monoclinic Bi$_{5}$GaPt$_{4}$ in C2/m | r2SCAN meta-GGA | unscreened plasma energy of free electrons 4.51 eV | least unscreened plasma energy over polarisations 3.57 eV | lowest plasmon 11.15 eV | plasmonic quality −ε1/ε2 at 633 nm 0.29 | sunlight absorbed by an opaque piece 37 % | daylight through a 10 nm film 21 %
NiCu in Pmmn | r²SCAN + spin-orbit coupling | orbital moments (spins along a, Ni) 0.056 μB | orbital moments (spins along b, Ni) 0.045 μB